Computed values

1. scheelite-type calcium selenate: r2SCAN meta-GGA average electron effective mass 0.55 m₀
2. triclinic C2H7N3O2 (P-1), at 1 gigapascals: rVV10 average electron effective mass 3.10 m₀
3. rhombohedral MoSc6O12 (R-3): MS1 (remark: doubtful) average electron effective mass 4.60 m₀
4. CF4 (C2/c): r2SCAN+rVV10 average electron effective mass 0.67 m₀